First-principles data

* MgLa2N2 (I4/mmm, no. 139), (110) facet, film thickness 10.6 Å: HISS+SOC work function φ 2.18 eV